Within r2SCAN, the (001) surface of PdSn (space group Pnma) (12.6 Å film) is found to have an electron work function of 4.3 eV.
Within PBE, In₃Ga₂P₃As₂ (space group No. 160) is found to have a lattice parameter a of 4.156 angstrom and a c-axis lattice parameter of 50.88 angstrom.
A (010) slab of HfZrPdPtSi₂ (space group No. 26) (film 22.6 angstroms in thickness) was studied in LDA (remark: doubtful: it includes the strain energy of another functional's geometry), where its surface energy γ equals 2.8 J/m^2.
Al₃GaP₄ (space group No. 215) was studied in PBE+D3, where its volume per atom equals 21 Å3/atom.
Within LDA, Ti₃MoSi₂C₆ (space group No. 5) (remark: doubtful: the average over energy may be far from the value at the Fermi level itself, and can even change the other way) is found to have an average DOS within approximately ±0.4 eV of the Fermi level of 0.457 states/eV per atom.
A neutral N vacancy (site 6 of 6) in In5AlN6 (space group P3m1) (36-atom cell, from the pure elements) was studied in PET-OMat-S (machine-learned potential), where its defect formation energy equals 1.7 eV.
Within PBE+D3(BJ), AlB₃N₂P₂ (space group No. 8) is found to have a lattice parameter a of 12.43 angstrom, a b of 3.049 angstrom, a c-axis lattice parameter of 5.231 angstrom, a ρ of 2.569 g cm⁻³, an avg. NN distance rNN of 1.613 angstrom and a β (conventional cell) of 103.0 degrees.
Within MACE-MPA-0 (machine-learned potential), the (110) surface of half-Heusler LiInSn (space group F-43m) (4.7 Å film) is found to have a surface energy γ of 0.4 J/m^2.
Within PBEsol, Nb₂CP MAX phase is found to have an average DOS within approximately ±0.4 eV of the Fermi level of 0.337 states/eV per atom.
Within BLYP, a (110) slab of antifluorite potassium hexachloroplatinate (film 6.9 angstroms in thickness) (remark: doubtful: it includes the strain energy of another functional's geometry) is found to have a surface energy γ of 0.1 J/m^2.
Within PBEsol, a film, in (11-20) orientation, of InBP₂ (around 7 Å in thickness, indices relative to the ordered structure's axes) is found to have an E_vac − E_CBM of 4.5 eV.
The (110) surface of CrSi2 (space group I4/mmm) (6.5 Å film) was studied in PBEsol (remark: doubtful), where its average DOS within approximately ±0.2 eV of the Fermi level equals 0.908 states/eV per atom.
MgZnSi₂O₆ (space group No. 23) was studied in PBE+D3(BJ) (remark: doubtful: it includes the strain energy of another functional's geometry), where its E_f equals -2.4 eV atom⁻¹.
SnGeSSe (space group No. 160) was studied in PBEsol (remark: doubtful: it relaxed to a cell whose proportions differ from the given one's by over 8%), where its E_f equals -0.3 eV atom⁻¹.
Within PBE, Ga incorporated on the Al sublattice (GaAl) in Pt₂CuAl (space group No. 123) (substitution level 1/8) is found to have a ΔE_sub of 0.9 eV.
Within PBE, a (11-20) slab of NiAs-type titanium arsenide (film 3.6 angstroms in thickness) is found to have an average DOS within approximately ±0.4 eV of the Fermi level of 0.697 states/eV per atom.
An atomically thin sheet of 2H beta-gallium selenide (thickness 1 layer) was studied in PBE+D3(BJ), where its avg. NN distance rNN equals 2.461 angstrom, its z_max − z_min of the atomic positions equals 4.817 angstrom and its lattice parameter a equals 3.767 angstrom.
chalcopyrite silver aluminum sulfide (space group No. 122) was studied in MACE-MPA-0 (machine-learned potential), where its E_f equals -0.8 eV atom⁻¹.
A neutral F interstitial in cotunnite-type CaH2 (space group Pnma) (24-atom cell) was studied in PBE0 (remark: doubtful), where its calculated largest spacing between adjacent energy levels near the Fermi level equals 1.934 eV, its calculated occupied-unoccupied gap equals 1.934 eV, its net spin magnetic moment per cell equals 1 Bohr magnetons and its maximum spin magnetic moment on a single atom equals 0.128 Bohr magnetons.
Within PBEsol, an atomically thin sheet of AsI₃ (arsenic triiodide) is found to have an E_vac − E_CBM of 3.9 eV.
In₃P₂As (space group No. 119) was studied in PET-OMat-S (machine-learned potential), where its Hill-averaged shear modulus GH equals 29.05 GPa, its isotropic Young's modulus in the Voigt–Reuss–Hill (VRH) scheme equals 73.90 GPa, its elastic tensor component C11 equals 99.34 GPa, its elastic tensor component C12 equals 21.62 GPa, its elastic tensor component C13 equals 41.22 GPa and its elastic tensor component C33 equals 78.94 GPa.
Within PBEsol, a neutral Ge monovacancy (VGe) (site 4 of 5) in Ge₅Si₁₁ (space group No. 6) (32-atom supercell) is found to have an average outward movement of the atoms coordinating the defect site of -0.218 angstrom and a largest displacement of a host atom of 0.462 angstrom.
Within r2SCAN, Pd₄SiGe₃ (space group No. 11) is found to have an E_f of -0.4 eV atom⁻¹.
Within HSE06@PBE, a neutral I monovacancy (VI) in PI₃ (phosphorus triiodide) (space group No. 148) (32-atom supercell) is found to have a calculated largest spacing between adjacent energy levels near the Fermi level of 1.614 eV, a calculated occupied-unoccupied gap of 1.614 eV, a net spin magnetic moment per cell of 1 Bohr magnetons and a maximum spin magnetic moment on a single atom of 0.285 Bohr magnetons.